Simulation summary

With HSE06-D3(BJ)//r2SCAN+rVV10, we obtain for the reaction [C6H6N]* + Ru(EtCp)2 → EtCp* + [C6H6N]Ru(EtCp)* (Ru(EtCp)2 = bis(ethylcyclopentadienyl)ruthenium) at a full inhibitor layer of aniline (bound by aniline + OH* → C6H6N* + H2O; 2.3 per nm²) on hydroxylated monoclinic ZrO2(-111), with 4.5 bridging OH per nm² (1.33 nm² cell) (remark: not checked against measurements) a ΔE, separated reactants → adsorbed products of 0.85 eV.
With rev-vdW-DF2, we obtain for Ta(HBr)(NH)Br<sub>3</sub>* → Ta(NH)Br<sub>3</sub>* + HBr* on the N-terminated ε-TaN(10-11) surface (remark: this method puts whole depositions too far uphill) a reaction energy relative to isolated adsorbed species, without coadsorbate interactions of -1.04 eV.
Calculations on the reaction cyclo[CCHCHCHCHCH]* → CHCHCHCHCHC* on Si-terminated tetragonal MoSi2(112) with r2SCAN+rVV10//rev-vdW-DF2 (remark: not checked against measurements) yield a reaction energy relative to isolated adsorbed species, without coadsorbate interactions of 0.70 eV.
With optB88-vdW//rev-vdW-DF2, we obtain for the reaction CCHCHC* → CHCHC* + C* on Ir(211) (remark: not checked against measurements) a reaction energy relative to isolated adsorbed species, without coadsorbate interactions of -0.35 eV.
Calculations on the reaction RuO4 → RuO3* + O* at a full inhibitor layer of 1-hexyne (bound by BuCCH → C6H9* + ½ H2; 6.1 per nm²) on clean Cu(111) (1.48 nm² surface unit cell) with optB88-vdW//r2SCAN+rVV10 (remark: not checked against measurements; the inhibitors move aside, over an unknown barrier) yield a ΔE, separated reactants → adsorbed products of -1.22 eV.
With rev-vdW-DF2, we obtain for NH<sub>2</sub>* dissociation to NH* + H* at the (110) surface of tungsten (remark: not checked against measurements) a reaction energy relative to isolated adsorbed species, without coadsorbate interactions of -0.98 eV.
With r2SCAN+rVV10//rev-vdW-DF2, we obtain for the surface reaction Al(CH<sub>3</sub>CH(CH<sub>2</sub>)CH<sub>3</sub>)2Cl(ads) → Al(CH<sub>3</sub>CH(CH<sub>2</sub>)CH<sub>3</sub>)2(ads) + Cl(ads) on NiAl(110) with mixed Al/Ni termination (remark: this method puts whole depositions too far uphill) a reaction energy relative to isolated adsorbed species, without coadsorbate interactions of 0.07 eV.
Calculations on CH<sub>3</sub>NHCH<sub>2</sub>* dissociation to CH<sub>3</sub>NHCH* + H* at the (110) surface of molybdenum with r2SCAN+rVV10//rev-vdW-DF2 (remark: not checked against measurements) yield a reaction energy relative to isolated adsorbed species, without coadsorbate interactions of -0.43 eV.
With optB88-vdW//rev-vdW-DF2, we obtain for the reaction SiClCH2CHCH2* → CH2CHCH2* + SiCl* on Co/Si-terminated CoSi(100) (remark: not checked against measurements) a reaction energy relative to isolated adsorbed species, without coadsorbate interactions of 0.26 eV.
Calculations on the reaction AlH2* → AlH* + H* on Al/Ir-terminated IrAl(110) with r2SCAN+rVV10//rev-vdW-DF2 (remark: this method puts whole depositions too far uphill; a bond is so stretched that an adsorbate may be little more than its pieces) yield a reaction energy relative to isolated adsorbed species, without coadsorbate interactions of -0.04 eV.
With RPBE//rev-vdW-DF2, we obtain for the reaction Ti(CH3)(Cp)* → Ti(Cp)* + CH3* on N/Ti-terminated TiN(100) (remark: this method puts whole depositions too far uphill) a reaction energy relative to isolated adsorbed species, without coadsorbate interactions of 0.63 eV.
Calculations on the decomposition of adsorbed SiBr<sub>3</sub>Cl to adsorbed SiBr<sub>2</sub>Cl and adsorbed Br on silicon-terminated TiSi(210) (indexed with b < c < a) with optB88-vdW//rev-vdW-DF2 (remark: not checked against measurements) yield a reaction energy relative to isolated adsorbed species, without coadsorbate interactions of -1.96 eV.
With rev-vdW-DF2//r2SCAN+rVV10, we obtain for the reaction [C2H5S]* + Hf(NMe2)4 → NMe2* + [C2H5S]Hf(NMe2)3 (Hf(NMe2)4 = tetrakis(dimethylamido)hafnium) at a full inhibitor layer of ethanethiol (bound by EtSH + OH* → C2H5S* + H2O; 3.3 per nm²) on non-crystalline HfO<sub>2</sub> with 6.7 surface OH groups per square nanometer (1.19 nm² surface unit cell) (remark: not checked against measurements; one patch of a glass that a learned potential made) a ΔE<sub>r</sub> for non-interacting reactants going to non-interacting products of 0.17 eV.
With r2SCAN+rVV10//rev-vdW-DF2, we obtain for the elementary step CH<sub>3</sub>OH* → CH<sub>3</sub>* + OH* on Si-terminated PtSi(011) (b < a < c setting) (remark: not checked against measurements) a reaction energy relative to isolated adsorbed species, without coadsorbate interactions of -2.68 eV.
Calculations on the reaction O-H* + HfCp2Me2 → O-Hf(C5H5)Me2* + CpH (HfCp2Me2 = bis(cyclopentadienyl)dimethylhafnium) on non-crystalline TiO<sub>2</sub> with 4.1 surface OH groups per square nanometer (1.46 nm² surface unit cell) with rev-vdW-DF2//r2SCAN+rVV10 (remark: not checked against measurements; one patch of a glass that a learned potential made) yield a ΔE, separated reactants → adsorbed products of -1.16 eV, a ΔE<sub>r</sub> for non-interacting reactants going to non-interacting products of -0.58 eV, an annealed-surface reaction energy, separated reactants to separated products of -0.68 eV and a gaseous product desorption energy of 0.58 eV.
Calculations on the reaction star-C4* → CCC* + C* on Al-terminated γ-TiAl(110) (star-C4: three bare carbon atoms around a fourth) with RPBE//rev-vdW-DF2 (remark: not checked against measurements) yield a reaction energy relative to isolated adsorbed species, without coadsorbate interactions of -0.40 eV.
With rev-vdW-DF2//r2SCAN+rVV10, we obtain for the reaction Ru(C6H6)(chd) → Ru(C6H6)* + chd (Ru(C6H6)(chd) = (benzene)(1,3-cyclohexadiene)ruthenium) on silicon (100) surface, 2×1 dimer reconstruction, with one hydrogen atom on each dimer atom (1.18 nm² surface unit cell) (remark: not checked against measurements) a ΔE<sub>r</sub> for non-interacting reactants going to non-interacting products of 0.26 eV.
Calculations on the reaction Ru(EtCp)* + O* → Ru(cyclo[C(CHCH3)CHCHCHCH])* + OH* on Ru(0001) with optB88-vdW//rev-vdW-DF2 (remark: this method puts whole depositions too far uphill) yield a reaction energy relative to isolated adsorbed species, without coadsorbate interactions of 0.78 eV.
With RPBE//rev-vdW-DF2, we obtain for cleavage of hydrogen from surface-bound C<sub>2</sub>H<sub>2</sub>, with CHC and H both staying adsorbed, on Mo<sub>5</sub>Si<sub>3</sub>(110) terminated by silicon (remark: not checked against measurements) a reaction energy relative to isolated adsorbed species, without coadsorbate interactions of 0.55 eV.
With ωB97M-V//r2SCAN+rVV10, we obtain for the ligand transfer F* + SiCl2(CH3)2 → Cl* + SiFCl(CH3)2, which hands Cl to a top Al atom (originally bonded to 3 O and 3 F) on fluorinated α-Al2O3(0001), with 15.3 F per nm² (1.37 nm² cell) (remark: not checked against measurements; a surface atom is also pulled from its site; the product has a lower form) an energy change of reaction, separated reactants to products after desorption of 2.73 eV and an energy change on desorption of the gaseous product of 1.39 eV.
With rev-vdW-DF2, we obtain for the surface reaction CH<sub>3</sub>CH<sub>2</sub>CH<sub>2</sub>* → CH<sub>3</sub>CH<sub>2</sub>CH* + H* on the Si-terminated IrSi(011) surface (axes b < a < c) (remark: not checked against measurements) a reaction energy relative to isolated adsorbed species, without coadsorbate interactions of 0.49 eV.
Calculations on CH<sub>3</sub>NHCH(ads) → CH<sub>3</sub>NHC(ads) + H(ads) on Si-terminated RhSi(011) (MnP type, axes b < a < c) with optB88-vdW//rev-vdW-DF2 (remark: not checked against measurements) yield a reaction energy relative to isolated adsorbed species, without coadsorbate interactions of 0.53 eV.
Calculations on cleavage of fluorine from surface-bound SiF<sub>2</sub>, with SiF and F both staying adsorbed, on C54-TiSi<sub>2</sub>(111) terminated by silicon with RPBE//rev-vdW-DF2 (remark: not checked against measurements) yield a reaction energy relative to isolated adsorbed species, without coadsorbate interactions of 0.41 eV.
With r2SCAN+rVV10//rev-vdW-DF2, we obtain for the reaction CH3CO* → CH3C* + O* on Co/Si-terminated CoSi2(110) (remark: not checked against measurements) a reaction energy relative to isolated adsorbed species, without coadsorbate interactions of -1.34 eV.